First-principles data

## H-WSTe/MoSe2 van der Waals bilayer (AbA BaB, upper layer ordered Te-W-S from the interface), sites lettered from the bottom, anions in capitals, strained to a common lattice
rev-vdW-DF2 results
remark: not checked against measurements; sensitive to the choice of valence shells
interlayer spacing between the facing atomic planes: 3.299 Å

## bilayer of GaSe-type Ga2SSe (Se-Ga-Ga-S from the bottom) on H-MoTe2 in AbA BaaB stacking, sites lettered from the bottom, anions in capitals, strained to a common lattice
rev-vdW-DF2 results
remark: not checked against measurements; sensitive to the choice of valence shells
interlayer spacing between the facing atomic planes: 3.338 Å

## monolayer α-In2Se3 (tetrahedral side down) atop monolayer α-In2Se3 (tetrahedral side up) in the AcBbA BcCaB arrangement, sites lettered from the bottom, anions in capitals
rev-vdW-DF2 results
remark: not checked against measurements; a layer's own planes slip at some shifts, so it may keep its form only by symmetry; sensitive to the choice of valence shells
interlayer spacing between the facing atomic planes: 3.038 Å

## bilayer of GaSe-type In2SSe (S-In-In-Se from the bottom) on InSe in AbbA BccB stacking, sites lettered from the bottom, anions in capitals, strained to a common lattice
DFT (LDA) results
remark: not checked against measurements
interlayer spacing between the facing atomic planes: 2.805 Å
electrostatic potential step (vacuum above minus below): 129.6 mV
interlayer shear mode of rigid layers: 15.5 cm-1
interlayer breathing mode of rigid layers: 25.7 cm-1

## a parallel bilayer of WS2 in AbA BcB stacking, at -4% biaxial strain, sites lettered from the bottom, anions in capitals
r2SCAN+rVV10 results
remark: not checked against measurements
interlayer spacing between the facing atomic planes: 3.188 Å
electrostatic potential step (vacuum above minus below): -40.3 mV
interlayer shear mode of rigid layers: 15.7 cm-1
interlayer breathing mode of rigid layers: 28.3 cm-1
splitting of the top two valence bands at K: 45 meV
mean electrostatic potential at the upper layer's atoms minus the lower's: -38.8 mV

## 2L PtSe2 with antiparallel AbC-AcB stacking order, at -4% biaxial strain, sites lettered from the bottom, anions in capitals
optB86b-vdW results
remark: not checked against measurements; sensitive to the choice of valence shells
interlayer spacing between the facing atomic planes: 2.973 Å

## antiparallel bilayer of CdI2-type CaCl2 on InSe in AbbA BaC stacking, sites lettered from the bottom, anions in capitals, strained to a common lattice
optB86b-vdW results
remark: not checked against measurements; sensitive to the choice of valence shells
interlayer spacing between the facing atomic planes: 3.043 Å

## antiparallel PtS2/H-MoTe2 heterobilayer with AbA BaC stacking (PtS2 on top), sites lettered from the bottom, anions in capitals, strained to a common lattice
DFT (LDA) results
remark: not checked against measurements
interlayer spacing between the facing atomic planes: 3.035 Å
electrostatic potential step (vacuum above minus below): -338.2 mV
interlayer shear mode of rigid layers: 18.7 cm-1
interlayer breathing mode of rigid layers: 30.8 cm-1

## R-type H-MoTe2 homobilayer with AbA BcB registry, at -1% biaxial strain, sites lettered from the bottom, anions in capitals
rev-vdW-DF2 results
remark: not checked against measurements; sensitive to the choice of valence shells
interlayer spacing between the facing atomic planes: 3.465 Å

## a parallel bilayer of CdI2-type PbCl2 on InSe in AbbA BcA stacking, sites lettered from the bottom, anions in capitals, strained to a common lattice
DFT (LDA) results
remark: not checked against measurements
interlayer spacing between the facing atomic planes: 2.823 Å
electrostatic potential step (vacuum above minus below): 97.4 mV
interlayer shear mode of rigid layers: 13.8 cm-1
interlayer breathing mode of rigid layers: 25.9 cm-1

## 2L PtS2 with antiparallel AbC-AcB stacking order, under a vertical pressure of 8 GPa, sites lettered from the bottom, anions in capitals
r2SCAN+rVV10 results
remark: not checked against measurements
interlayer spacing between the facing atomic planes: 2.362 Å
electrostatic potential step (vacuum above minus below): 192.6 mV
interlayer shear mode of rigid layers: 34.4 cm-1
interlayer breathing mode of rigid layers: 61.0 cm-1
mean electrostatic potential at the upper layer's atoms minus the lower's: 176.8 mV
electron transfer from the lower layer to the upper: -9.34 ×10¹² cm⁻²

## bilayer of α-In2Se3-type Ga2S3 (fourfold side down) in AbBcA CbBaC stacking, sites lettered from the bottom, anions in capitals
r2SCAN+rVV10 results
interlayer spacing between the facing atomic planes: 3.175 Å
interlayer shear mode of rigid layers: 15.3 cm-1
interlayer breathing mode of rigid layers: 28.2 cm-1

## bilayer of WSSe (S-W-Se from the bottom) on MoSSe (Se-Mo-S from the bottom) in AbA BcB stacking, sites lettered from the bottom, anions in capitals, strained to a common lattice
DFT (LDA) results
remark: not checked against measurements
interlayer spacing between the facing atomic planes: 2.871 Å
electrostatic potential step (vacuum above minus below): -71.7 mV
interlayer shear mode of rigid layers: 20.6 cm-1
interlayer breathing mode of rigid layers: 31.6 cm-1

## bilayer of MoSSe (S-Mo-Se from the bottom) in AbA BcB stacking, sites lettered from the bottom, anions in capitals
optB86b-vdW results
remark: not checked against measurements; sensitive to the choice of valence shells
interlayer spacing between the facing atomic planes: 3.076 Å

## parallel bilayer of GaSe-type AlS on H-MoTe2 in AbA BccB stacking, sites lettered from the bottom, anions in capitals, strained to a common lattice
rev-vdW-DF2 results
remark: not checked against measurements; sensitive to the choice of valence shells
interlayer spacing between the facing atomic planes: 3.329 Å

## a parallel bilayer of BN in Ab Bc stacking, at -1% biaxial strain, sites lettered from the bottom, anions in capitals
DFT (LDA) results
remark: not checked against measurements
interlayer spacing between the facing atomic planes: 3.224 Å
electrostatic potential step (vacuum above minus below): 143.2 mV
interlayer shear mode of rigid layers: 36.7 cm-1
interlayer breathing mode of rigid layers: 81.8 cm-1
mean electrostatic potential at the upper layer's atoms minus the lower's: 139.3 mV

## 2L SnS2 with antiparallel AbC-AcB stacking order, at -4% biaxial strain, sites lettered from the bottom, anions in capitals
optB86b-vdW results
remark: not checked against measurements; sensitive to the choice of valence shells
interlayer spacing between the facing atomic planes: 3.032 Å

## WSSe/MoSe2 heterobilayer with AbA BcB stacking (top layer Se-W-S from the bottom up), sites lettered from the bottom, anions in capitals, strained to a common lattice
optB86b-vdW results
remark: not checked against measurements; sensitive to the choice of valence shells
interlayer spacing between the facing atomic planes: 3.217 Å

## a parallel bilayer of SnS2 on HfS2 in AbC AbC stacking, sites lettered from the bottom, anions in capitals, strained to a common lattice
optB86b-vdW results
remark: not checked against measurements; sensitive to the choice of valence shells
interlayer spacing between the facing atomic planes: 2.958 Å

## an antiparallel bilayer of SnSe2 in AbC AcB stacking, under a vertical pressure of 8 GPa, sites lettered from the bottom, anions in capitals
DFT (LDA) results
remark: not checked against measurements
interlayer spacing between the facing atomic planes: 2.204 Å
electrostatic potential step (vacuum above minus below): 81.3 mV
interlayer shear mode of rigid layers: 37.5 cm-1
interlayer breathing mode of rigid layers: 64.8 cm-1
mean electrostatic potential at the upper layer's atoms minus the lower's: 89.9 mV

## antiparallel bilayer of WSe2 in AbA BaB stacking, sites lettered from the bottom, anions in capitals
rev-vdW-DF2 results
remark: not checked against measurements; sensitive to the choice of valence shells
interlayer spacing between the facing atomic planes: 3.175 Å

## bilayer 3R-MoS2 with stacking sequence AbA-BcB from bottom to top, at -4% biaxial strain, sites lettered from the bottom, anions in capitals
DFT (LDA) results
remark: not checked against measurements
interlayer spacing between the facing atomic planes: 2.975 Å
electrostatic potential step (vacuum above minus below): -62.8 mV
interlayer shear mode of rigid layers: 24.1 cm-1
interlayer breathing mode of rigid layers: 35.1 cm-1
splitting of the top two valence bands at K: 68 meV
mean electrostatic potential at the upper layer's atoms minus the lower's: -58.9 mV

## 2L ZrSe2 with antiparallel AbC-AcB stacking order, under a vertical pressure of 1 GPa, sites lettered from the bottom, anions in capitals
optB86b-vdW results
remark: not checked against measurements; sensitive to the choice of valence shells
interlayer spacing between the facing atomic planes: 2.942 Å

## R-type (parallel) bilayer InSe with the stacking sequence AbbA BccB, under a vertical pressure of 1 GPa, sites lettered from the bottom, anions in capitals
r2SCAN+rVV10 results
remark: not checked against measurements
interlayer spacing between the facing atomic planes: 2.947 Å
electrostatic potential step (vacuum above minus below): -3.5 mV
interlayer shear mode of rigid layers: 15.9 cm-1
interlayer breathing mode of rigid layers: 28.9 cm-1
mean electrostatic potential at the upper layer's atoms minus the lower's: -4.1 mV
electron transfer from the lower layer to the upper: 0.51 ×10¹² cm⁻²